DFT results

free-standing ZrO₂ slab (parent phase: monoclinic P21/c, orientation: (1̄11), cation layers: 5), +3% in-plane biaxial strain, unpassivated; r²SCAN+rVV10 (remark: not checked against measurements); effective coordination number in cation layer 1 from the surface, averaged over both faces: 5.5; effective coordination number in cation layer 2 from the surface, averaged over both faces: 6.5; effective coordination number in cation layer 3 from the surface, averaged over both faces: 6.5
a free-standing (112) film of 8 cation layers cut from tetragonal (P42/nmc) HfO2, indexed on a 3.6 × 3.6 × 5.2 Å cell, at -3% biaxial strain, bare; r²SCAN+rVV10 (remark: not checked against measurements; it may have no barrier to the lower form; only metastable); effective coordination number in cation layer 1 from the surface, averaged over both faces: 5.7; effective coordination number in cation layer 2 from the surface, averaged over both faces: 6.4; effective coordination number in cation layer 3 from the surface, averaged over both faces: 7.0; effective coordination number in cation layer 4 from the surface, averaged over both faces: 6.4